When the band of the rock of CH3 bonded to N (mixed with the antisymmetric deformation of CH3 bonded to N; the highest in wavenumber of 5 such; one mode per cell) at the reacting site after the step O-H* + SiMe2(NMe2)2 → O-SiMe(NMe2)2* + CH4 on hydroxylated α-cristobalite SiO2(101) (single silanols, 4.9 OH/nm²) (1.6 nm² supercell) is calculated with rev-vdW-DF2 (remark: not checked against measurements; the product may have lower forms), the out-of-plane IR intensity per cell is 16 km/mol.
When the band of the N-C stretch of CH3 bonded to N (mixed with the C-C stretch of CH3 bonded to C; skeletal bend at Si bonded to four N; the lower in wavenumber of 2 such; one mode per cell) at the reacting site after the step Hf(NEtMe)4 → Hf(NEtMe)3* + NEtMe* on bare (0001) surface of β-Si3N4 (1.5 nm² supercell) is calculated with GGA-PBEsol (remark: not checked against measurements; the product may have lower forms; rough, from few k-points), the integrated IR absorption intensity per cell, summed over both in-plane polarisations is 23 km/mol.
We ran r²SCAN+rVV10 on the band of the C-C stretch of CH bonded to two C and Ru (mixed with the skeletal bend at Ru bonded to five C and three Si; the lower in wavenumber of 2 such; one mode per cell) at the reacting site after the step Si-H* + RuCp2 → Si-Ru(C5H5)* + CpH on Si(100)-(2×1), with one H on each dimer atom (1.2 nm² cell) (remark: not checked against measurements; this method's intensities are noisy on Si and Ge, and weak ones by twofold or more; the product may have lower forms) and found that its out-of-plane IR intensity per cell is 2.6 km/mol.
We ran r²SCAN+rVV10 on the band of the Si-Si stretch of SiH2 bonded to two Si (mixed with the motion of the slab's own bonds; Si-Si stretch of SiH2 bonded to Si; one mode per cell) at the reacting site after the step Si2H6(g) → Si2H5* + H* (at the two atoms of one dimer (bare Si and bare Si)) on clean Si0.75Ge0.25(001)-2×1 (2.4 nm² supercell) (remark: not checked against measurements; this method's intensities are noisy on Si and Ge, and weak ones by twofold or more; the product may have lower forms) and found that its out-of-plane IR intensity per cell is 0.0 km/mol.
When the band of the bend of OH bonded to two Hf (the 4th highest in wavenumber of 4 such; one mode per cell) at the reacting site after the step O-H* + SiMe3(NMe2) → O-SiMe3* + HNMe2 on hydroxylated monoclinic HfO2(-111) with terminal and bridging OH densities of 2.3 and 2.3 nm⁻² respectively (1.3 nm² supercell) is calculated with rev-vdW-DF2 (remark: not checked against measurements; the product may have lower forms), the out-of-plane IR intensity per cell is 28 km/mol.
We ran GGA-PBEsol on the band of the Al-O stretch of OH bonded to two Al and Hf (mixed with the motion of the slab's own bonds; skeletal bend at Al bonded to six O; one mode per cell) at the reacting site before the step O-HfCl3* + H2O → O-HfCl2(OH)* + HCl (earlier: HfCl4 binds at O-H and loses Cl as HCl) on hydroxylated α-Al2O3(0001) (15.3 bridging OH/nm²) (1.4 nm² supercell) (remark: not checked against measurements; less sure, as it couples to atoms that were held) and found that its out-of-plane IR intensity per cell is 11 km/mol.
We ran GGA-PBEsol on the band of the symmetric Si-C stretch of CH3 bonded to Si (one mode per cell) at the reacting site after the step Si-H* + SiMe3(NMe2) → Si-SiMe3* + HNMe2 on (2×1)-reconstructed Si0.5Ge0.5(100) surface with each dimer atom capped by a single H (1.2 nm² supercell) (remark: not checked against measurements; one random arrangement of the alloy; the product may have lower forms; rough, from few k-points) and found that its integrated IR absorption intensity per cell, summed over both in-plane polarisations is 6.7 km/mol.
When the band of the rock of CH3 bonded to Si (mixed with the antisymmetric Si-C stretch of CH3 bonded to Si; the 2nd highest in wavenumber of 3 such; 2 modes per cell) at the reacting site after the step O-H* + SiMe3(NMe2) → O-SiMe3* + HNMe2 on Ge(100)-(2×1), with one OH and one H on each dimer, and every OH on the same side of the row (1.3 nm² cell) is calculated with rev-vdW-DF2 (remark: not checked against measurements; the product may have lower forms), the out-of-plane IR intensity per cell is 4.1 km/mol.
When the band of the C-H stretch of CH2 bonded to C and N (the highest in wavenumber of 3 such; one mode per cell) at the reacting site after the step N-H* + Hf(NEtMe)4 → N-Hf(NEtMe)3* + HNEtMe on saturated AlN(10-10) with one Al–NH2 bond per topmost Al and one N–H bond per topmost N (0.9 nm² supercell) is calculated with rev-vdW-DF2 (remark: not checked against measurements; the product may have lower forms), the out-of-plane IR intensity per cell is 14 km/mol.
We ran r²SCAN+rVV10 on the band of the O-H stretch of hydrogen-bonded OH bonded to Si (3 modes per cell) at the reacting site before the step O-H* + SiMe3(NMe2) → O-SiMe3* + HNMe2 on 4H-SiC(0001), with one OH on each top Si atom (1.0 nm² cell) (remark: not checked against measurements; an idealized termination) and found that its out-of-plane IR intensity per cell is 34 km/mol.